DFT results

Formula	Space group	System	Method	Remark	Result
monoclinic HfO2	P21/c	scandium–vacancy complex (Sc_Hf–V_O), O site type: 4 × Hf at mean 2.20 Å, spin polarization 1 μB at q = 0 and 0 μB at q = -1, metastable minimum used for q = 0	HSE06 hybrid DFT	such energies were too low in their lab check	vertical luminescence energy for conduction-band electron capture, initial defect charge 0 0.74 eV; Franck-Condon photoionization energy for electron release from charge -1 2.71 eV
W(CH3) on Si-terminated tetragonal WSi2(112) with 14.5 preadsorbed Si atoms/nm²	-	in-plane cell area 1.24 nm²	rev-vdW-DF2	the surface itself rearranges; the search may have missed a lower arrangement of the layer	net Bader charge of the adsorbate 0.14 e; Δφ on adsorption -0.01 eV; ω_max of the adsorbate (harmonic) 2993 1/cm
wurtzite ZnO	P63mc	interstitial S, in the lowest form on its migration path	r2SCAN meta-GGA	a rival form or path lies close; not checked against measurements	lowest eigenvalue of the elastic dipole tensor in charge state 0 (positive for lattice expansion) 15.1 eV; intermediate eigenvalue of the elastic dipole tensor in charge state 0 (positive for lattice expansion) 15.7 eV; P_1 in the 0 charge state (elastic dipole principal values ordered P_1 ≥ P_2 ≥ P_3, positive for dilatation of the crystal) 18.6 eV
wurtzite AlN	P63mc	beryllium–zirconium complex (Be_Al–Zr_Al), charge 0, atom: Be with 4 N at 1.78 to 1.92 Å, part of the defect	PBEsol ΔSCF on r2SCAN geometries	such values missed their lab check, which had only other elements	ΔE_B(Be 1s) relative to Be_Al (q = -1) 0.61 eV
amorphous Ga-Zn oxide (Ga:Zn = 1:1)	-	Zn atom (bonded to 4 O at 1.91 to 2.00 Å), defect-free, quenched sample 3	r2SCAN with semicore states	such values missed their lab check; a learned potential made the glass	zinc-67 quadrupolar coupling C_Q -13.3 MHz
a-InGaO (In:Ga = 2:1)	-	O atom (bonded to 4 In; 3.97 Å from the defect) at an O vacancy holding two H (charge 0; as two H on metals; the missing O was bonded to 4 In; nearest metals In at 2.2 Å, In at 2.2 Å, In at 2.3 Å, In at 2.4 Å and Ga at 3.7 Å)	r2SCAN meta-GGA	such values missed their lab check; a learned potential made the glass; the sign means little, as η is near 1	electric quadrupole coupling constant C_Q of the O-17 nucleus -3.18 MHz; asymmetry η_Q of the quadrupole coupling tensor 0.92
GaF3(01-12) with an extra GaF3 formula unit	-	reaction Ga* + 3 F* + 3 HCOOH(g) → Ga(HCOO)3(g) + 3 HF(g) at the added Ga atom (originally bonded to 6 F), surface area of 2.01 nm² per cell	rev-vdW-DF2//r2SCAN+rVV10	r2SCAN+rVV10 missed its lab check on which materials etch	overall reaction energy per atom removed 1.63 eV
reaction Ir(C2H4)2(acac)* + H* → Ir(C2H4)2* + Hacac* on Ir(211)	-	Hacac: acetylacetone (enol), acac: acetylacetonate	optB88-vdW//rev-vdW-DF2	this method puts whole depositions too far uphill	ΔE of reaction with adsorbates at infinite separation -1.53 eV